First-principles data

S3V in P2_1/m, No. 11 / r2SCAN+rVV10 / V/N 18 A^3/atom
ilmenite-type LiAsO3 in R-3, temperature: 300, carriers: electrons, doping: 19 / AMSET in r2SCAN with spin-orbit coupling / μe (AMSET, 300 K) 86 cm2/V·s / Seebeck coefficient calculated with AMSET at 300 K and an electron concentration of 10¹⁹ cm⁻³ -193 uV/K / AMSET power factor at 300 K and optimal electron doping 3.6 μW/(cm K²)
Li2BaMg10 in Fmmm / DFT (r2SCAN) / D_calc 2.01 g/cc / E_hull (compound itself excluded from the hull) 26 meV/atom / energy of cohesion 1.76 eV per atom / DOS at the Fermi level 0.56 per eV per atom
Br3CsZn in C2/m, No. 12 / TASK / computed offset of the lowest direct gap above the band gap from the TASK meta-GGA 0.00 eV
GaIn2Te4Tl in I222, No. 23 / r2SCAN+rVV10 / ΔEf -0.4 eV per atom
BaAg3Cd2 in P6/mmm / DFT (r2SCAN) / V/N 24 A^3/atom
Fe3Mn3O16P4 in P2_1, No. 4 / DFT (r2SCAN) / 1/α at 30.4 nm (TDDFT) 19.0 nm / 1/α at 58.4 nm (TDDFT) 7.1 nm / 30.4 nm reflectivity calculated with time-dependent DFT 0.84 % / 58.4 nm reflectivity calculated with time-dependent DFT 11.2 %
orthorhombic CrO3Tm / r2SCAN+U / modulus of rigidity 110 GPa / modulus of elasticity in tension 282 GPa
GaO3Sc in P6_3cm, No. 185 / AMSET (on r2SCAN's bands) / μn (photodiode) 153.7 cm2/V·s / photodiode hole mobility μh 12.4 cm2/V·s
S2SeZn3(13-3) in Cc, No. 9 / DFT (r2SCAN) / surface formation energy 0.5 J m⁻²
Ti3SnO in Cmcm / DFT (r2SCAN) / avg. imaginary dielectric constant from band-to-band transitions (800–2500 nm) 37.2 / ⟨σ_abs⟩/V over the 700–1350 nm band for a small sphere in H₂O 5.2 μm² per μm³ / ⟨σ_abs⟩/V over the 400–700 nm band for a small sphere in H₂O 16.3 μm² per μm³
C3W2Y2(31-1) in C2/m, No. 12 / DFT (r2SCAN) / surface formation energy 1.6 J m⁻²
Rb2Sb3Te6 in C2/m, No. 12 / r2SCAN+rVV10 / intraband plasma frequency for a-axis polarisation 2.38 eV / b-axis plasma frequency 2.35 eV / unscreened plasma frequency along c 0.79 eV / plasma frequency maximized over polarization directions 2.38 eV
B2CrTa2 in P4/mbm, No. 127 / the Boltzmann equation for a metal (on r2SCAN's electron-phonon coupling, with PBEsol's spin-orbit correction) / electron MFP at 300 K 9.9 nm / resistivity due to electron-phonon scattering at 300 K 38.78 uOhm cm / ρ(300 K) for 8 nm × 8 nm wire (r2SCAN, SOC-corrected where applicable) 47.7 uOhm cm / Drude relaxation time at 300 K (r2SCAN, with any spin-orbit correction) 24.8 fs / resistivity along the most resistive direction divided by that along the least resistive (r²SCAN, any spin-orbit correction included) 1.32 / minimum over directions of the phonon-limited resistivity ρ at 300 K (r2SCAN, with SOC correction if any) 32.56 uOhm cm
cubic F6Mo in Im-3m, No. 229 / r2SCAN+D4 / D_calc 2.66 g/cc / E_hull (compound itself excluded from the hull) 34 meV/atom [lab value: density = 2.88 g/cm³ (body-centred cubic, 278 K)]
wurtzite-derived MoN4Zn3 / DFT (r2SCAN) / κph,a (300 K, r2SCAN BTE) 30.18 W m⁻¹ K⁻¹ / lattice thermal conductivity along the b axis at 300 K (BTE, r2SCAN) 28.91 W m⁻¹ K⁻¹ / c-axis lattice thermal conductivity at 300 K from the Boltzmann transport equation with r2SCAN 35.16 W m⁻¹ K⁻¹ / thermal-conductivity-weighted median phonon mean free path at 300 K from r2SCAN BTE calculations 219.4 nm / isotopically pure average lattice thermal conductivity at 300 K (r2SCAN, BTE) 33.74 W m⁻¹ K⁻¹ / r2SCAN BTE 4ph share of heat-carrying phonon scattering at T = 300 K 6.9 %